CuSiN2 (I-42d) (at 2.5 GPa) was studied in RPBE, where its net magnetic moment μ equals 0.2 μB/atom.
CrNbO4 (Cmmm) (+2.25% uniaxial strain along [010]) was studied in r²SCAN, where its net magnetic moment μ equals 0.5 μB/atom.
Ti2TaMoCo8 (P3m1) was studied in PBE, where its net magnetic moment μ equals 0.4 μB/atom.
Within PBE, Sr2RuNbO6 (I4/m) is found to have a net magnetic moment μ of 0.1 μB/atom.
ScFeO3 (R-3) was studied in PBEsol, where its net magnetic moment μ equals 0.0 μB/atom.
Within PBEsol, CrVSb2 (P-3m1) is found to have a net magnetic moment μ of 1.0 μB/atom.
VSn3S4Se4 (P-3m1) was studied in PBE, where its net magnetic moment μ equals 0.1 μB/atom.
Bi2TiAlO6 (Amm2) (-1% uniaxial strain along [010]) was studied in PBEsol, where its net magnetic moment μ equals 0.1 μB/atom.
antiperovskite Fe3GaC was studied in r²SCAN, where its net magnetic moment μ equals 1.2 μB/atom.
A sheet of VS2 (on the lattice of VSe2) was studied in r²SCAN (remark: doubtful), where its net magnetic moment μ equals 0.3 μB/atom.
A two-dimensional crystal of FeSbSe4 was studied in r²SCAN (remark: not the ground state), where its net magnetic moment μ equals 0.4 μB/atom.
Within revPBE, Fe2IrAl (P4/mmm) is found to have a net magnetic moment μ of 1.0 μB/atom.